DFT results

SCAN predicts that CaHgGe (P63mc) has a calculated VBM–CBM gap of 0.00 eV.